{"formula": "V2NbRbO8", "sg": "Pnma", "xc": "r2SCAN+rVV10", "bulk modulus [GPa]": 36}
{"formula": "Al2Zn2La", "sg": "I4/mmm", "xc": "PBE", "bulk modulus [GPa]": 74}
{"formula": "NiCa2Si2", "sg": "C2/m", "xc": "r²SCAN", "bulk modulus [GPa]": 60}
{"formula": "SnCsI3", "sg": "Pnma", "xc": "r²SCAN", "bulk modulus [GPa]": 16}
{"formula": "VRbSe2", "sg": "Fddd", "xc": "r2SCAN+rVV10", "bulk modulus [GPa]": 19}
{"formula": "VCr2N3", "sg": "R-3m", "xc": "PBE", "bulk modulus [GPa]": 339}
{"formula": "Co3LuB2", "sg": "P6/mmm", "case": "NSP calculation", "xc": "r²SCAN", "bulk modulus [GPa]": 232}
{"formula": "PbPdSr", "sg": "P-62m", "xc": "r²SCAN", "bulk modulus [GPa]": 57}